First-principles data

Q: What does DD-r²SCAN give for Ta on Hf's site in monoclinic HfO2 [P21/c] (net spin 0 μB at charge +1 and 1 μB at charge 0)?
A: The (+1/0) CTL above the VBM is 4.96 eV and the (+1/0) CTL below the CBM is 1.62 eV.

Task: estimate the r²SCAN+rVV10 result for an adatom of Hf on free-standing monolayer 1T-HfSe2 (remark: such values missed their lab check).
Answer: (+2/+1) CTL above the VBM 0.30 eV, (+2/+1) CTL below the CBM 0.65 eV, charge-state transition energy E(+2/+1) on the absolute vacuum scale -5.60 eV, (+1/0) CTL above the VBM 0.49 eV, (+1/0) CTL below the CBM 0.46 eV and charge-state transition energy E(+1/0) on the absolute vacuum scale -5.41 eV

Q: What does DD-r²SCAN give for interstitial Be in diamond cubic Si [Fd-3m] (net spin 0 μB at charge +2 and 1 μB at charge +1)?
A: The (+2/+1) CTL above the VBM is 0.33 eV and the (+2/+1) CTL below the CBM is 0.82 eV.

Task: estimate the HSE06 result for In on Se's site in free-standing monolayer InSe (remark: such values missed their lab check).
Answer: (0/-1) CTL above the VBM 1.86 eV, (0/-1) CTL below the CBM 0.41 eV and charge-state transition energy E(0/-1) on the absolute vacuum scale -4.58 eV

Q: What does HSE06 (relaxed in HSE06) give for O_i in a-In-Ga-Zn-O (In:Ga:Zn = 1:1:4) (at a site where it rests at charge 0 as a peroxide ion, with O bonded to Zn at 1.94 Å, Zn at 1.94 Å, In at 2.54 Å, and O bonded to In at 2.12 Å, Zn at 2.21 Å) (remark: a learned potential made the glass; not checked against measurements, and a related check on crystals missed; one site in one model)?
A: The (0/-2) CTL above the VBM is 1.36 eV.

Task: estimate the r²SCAN with HSE06 band edges + a polaron self-interaction correction result for Ge on Zr's site in HfZrO4 [P21] (an ordered alloy) (remark: a charge may not be stable; the host's gap may be too narrow; the carriers probably lie mostly on the host's atoms).
Answer: (+1/0) CTL above the VBM 0.86 eV and (+1/0) CTL below the CBM 4.85 eV

Task: estimate the DD-r²SCAN result for C on Al's site in alpha-Al2O3 [R-3c] (in its lowest form at each charge) (remark: not checked against measurements).
Answer: (+1/0) CTL above the VBM 5.60 eV, pressure derivative of the (+1/0) level position above the valence-band maximum -14 meV/GPa and pressure derivative of the (+1/0) level depth below the conduction-band minimum 64 meV/GPa

Task: estimate the HSE06 + a hydrogenic model with r²SCAN's band mass result for the silver interstitial in bixbyite In$_2$O$_3$ (remark: a lower state may be missing; less sure for a partly filled d or f shell; the host's gap may be too narrow; this method missed its lab check).
Answer: (+1/0) CTL above the VBM 2.58 eV and (+1/0) CTL below the CBM 0.03 eV